DFT results

## LaYGe3 (#51)
r²SCAN results
density: 6.14 g/cm³
energy above competing phases: 37 meV/atom
cohesive energy: 4.76 eV/atom
states at Fermi level: 0.24 per eV per atom

## LuB12 (#225)
GGA-PBE results
density: 4.89 g/cm³
energy above competing phases: -33 meV/atom
cohesive energy: 6.33 eV/atom
states at Fermi level: 0.08 per eV per atom
experiment: density = 4.868 g/cm³ (UB12 type)

## Rb3InTeI4 (R3m)
r²SCAN results
density: 3.37 g/cm³
energy above competing phases: 114 meV/atom
cohesive energy: 2.55 eV/atom

## TeI6 (P21/m)
r2SCAN+rVV10 results
density: 4.51 g/cm³
energy above competing phases: 127 meV/atom
cohesive energy: 1.57 eV/atom